Calculated properties

Formula & Space group & System & Method & Remark & Result \\
\hline
wurtzite GaN & P63mc & Pb on Ga's site, charge +1, no free-carrier scattering, 1e20 defects/cm³, averaged over directions & r²SCAN + T-matrix and Boltzmann transport & this method missed its lab check on dopants that give free carriers; the defect's scattering is probably a little low & phonon thermal conductivity at 300 K with defect-induced force-constant changes but no mass difference 185 W/m-K \\
β-Si3N4 & - & substitutional yttrium impurity at the silicon site, charge -1, no free-carrier scattering, 1e20 defects/cm³ & HSE06 (partly with r²SCAN force constants) + T-matrix and Boltzmann transport & the same calculation in r2SCAN missed its lab check on dopants that give free carriers; the defect's scattering is probably a little low; this method makes the pure crystal's conductivity far too high & κ_L (⊥ c, 300 K) 43.9 W/m-K; c-axis lattice thermal conductivity κ_L at 300 K 77.2 W/m-K \\
GaInZnO4 & R3m, #160 & substitutional tantalum impurity at the zinc site, ordered model, charge +3, no free-carrier scattering, 1e20 defects/cm³, averaged over directions & PBEsol (partly with r²SCAN force constants) + T-matrix and Boltzmann transport & the same calculation in r2SCAN missed its lab check on dopants that give free carriers; the real, disordered material conducts heat much less well & lattice thermal conductivity at 300 K with defect scattering from the mass difference only 18.3 W/m-K \\
alpha-Al2O3 & R-3c, #167 & substitutional indium impurity at the aluminum site, charge -2, In relaxed off the site, no free-carrier scattering, 1e20 defects/cm³ & HSE06 (partly with r²SCAN force constants) + T-matrix and Boltzmann transport & the same calculation in r2SCAN missed its lab check on dopants that give free carriers; the defect's scattering is probably a little low; may not be converged in the phonon mesh & κ_L (⊥ c, 300 K) 23.8 W/m-K; c-axis lattice thermal conductivity κ_L at 300 K 24.7 W/m-K \\